First-principles data

## cubic ZnPt3O4(211) surface (space group P-43n)
r²SCAN results
surface energy γ: 1.01 J m⁻²

## Mo2TcGe (space group P42/mmc), (211) surface
GGA-PBEsol results
surface energy γ: 2.43 J m⁻²